Computed values

Task: estimate the MACE-MPA-0 (machine-learned potential) result for Au3 Cu1 Sc4 [P4/mmm, No. 123].
Answer: GH 39.75 GPa, polycrystalline Young's modulus (Hill) 102.8 GPa, C11 124.1 GPa, C12 60.25 GPa, C13 62.70 GPa and C33 126.1 GPa

Q: What does PET-OMAD-S (machine-learned potential) give for Ga5AlSb3As3 [P3m1]?
A: The GH is 29.69 GPa, the polycrystalline Young's modulus (Hill) is 75.30 GPa, the C11 is 96.81 GPa, the C12 is 33.54 GPa, the C13 is 29.26 GPa and the C33 is 109.4 GPa.

Q: What does SevenNet-0 (machine-learned potential) give for Cd1 K2 Si1 [Cmcm, No. 63]?
A: The GH is 8.58 GPa, the polycrystalline Young's modulus (Hill) is 22.26 GPa, the Poisson's ratio (Voigt–Reuss–Hill average) is 0.297, the polycrystalline longitudinal elastic wave velocity vl is 3.293 km s⁻¹, the S-wave velocity of the polycrystalline material is 1.768 km s⁻¹ and the elastic-constant Debye temperature TD is 183.1 K.

Task: estimate the SevenNet-l3i5 (machine-learned potential) result for Cs2YScSe4 [P-3m1].
Answer: GH 17.61 GPa, polycrystalline Young's modulus (Hill) 45.00 GPa, C11 57.52 GPa, C12 22.11 GPa, C13 20.51 GPa and C33 62.12 GPa

Q: What does PET-OMat-S (machine-learned potential) give for Fe7Ga [I4/mmm]?
A: The GH is 64.18 GPa, the polycrystalline Young's modulus (Hill) is 165.4 GPa, the C11 is 246.3 GPa, the C12 is 33.41 GPa, the C13 is 112.8 GPa and the C33 is 161.3 GPa.

Q: What does PET-OMAD-S (machine-learned potential) give for Ca2 Lu1 O6 W1 [C2/m, No. 12]?
A: The GH is 39.14 GPa, the polycrystalline Young's modulus (Hill) is 107.5 GPa, the Poisson's ratio (Voigt–Reuss–Hill average) is 0.374, the polycrystalline longitudinal elastic wave velocity vl is 5.280 km s⁻¹, the S-wave velocity of the polycrystalline material is 2.370 km s⁻¹ and the elastic-constant Debye temperature TD is 340.7 K.

Q: What does PET-OMat-S (machine-learned potential) give for Ge2 Ni3 Pd3 Si2 [Cm, No. 8]?
A: The GH is 28.00 GPa, the polycrystalline Young's modulus (Hill) is 78.44 GPa, the Poisson's ratio (Voigt–Reuss–Hill average) is 0.401, the polycrystalline longitudinal elastic wave velocity vl is 4.590 km s⁻¹, the S-wave velocity of the polycrystalline material is 1.869 km s⁻¹ and the elastic-constant Debye temperature TD is 258.7 K.

Q: What does PET-MAD-S 1.6 (machine-learned potential) give for B4 In1 Mg1 [P6/mmm, No. 191] (remark: doubtful: it relaxed to a cell whose proportions differ from the given one's by over 8%)?
A: The GH is 119.3 GPa, the polycrystalline Young's modulus (Hill) is 281.8 GPa, the C11 is 437.0 GPa, the C12 is 63.43 GPa, the C13 is 56.85 GPa and the C33 is 191.8 GPa.

Task: estimate the PET-OMat-S (machine-learned potential) result for cubic perovskite silver tantalate (in the unit cell of KTaO₃).
Answer: GH 79.58 GPa, polycrystalline Young's modulus (Hill) 209.0 GPa, C11 365.3 GPa, C12 96.79 GPa, C44 55.28 GPa and Poisson's ratio (Voigt–Reuss–Hill average) 0.313

Task: estimate the PET-MAD-S 1.6 (machine-learned potential) result for KBaP [F-43m].
Answer: GH 12.28 GPa, polycrystalline Young's modulus (Hill) 31.86 GPa, C11 51.00 GPa, C12 13.81 GPa, C44 9.24 GPa and Poisson's ratio (Voigt–Reuss–Hill average) 0.297

Q: What does EAM (force field) give for Fe4Ni5Pt [Amm2]?
A: The GH is 55.73 GPa, the polycrystalline Young's modulus (Hill) is 149.6 GPa, the Poisson's ratio (Voigt–Reuss–Hill average) is 0.342, the polycrystalline longitudinal elastic wave velocity vl is 4.724 km s⁻¹, the S-wave velocity of the polycrystalline material is 2.314 km s⁻¹ and the elastic-constant Debye temperature TD is 344.2 K.

Task: estimate the r2SCAN result for Cu2 Nb5 [I4/mmm, No. 139] (remark: doubtful).
Answer: GH 34.98 GPa, polycrystalline Young's modulus (Hill) 98.27 GPa, Poisson's ratio (Voigt–Reuss–Hill average) 0.405, polycrystalline longitudinal elastic wave velocity vl 5.047 km s⁻¹, S-wave velocity of the polycrystalline material 2.020 km s⁻¹ and elastic-constant Debye temperature TD 268.3 K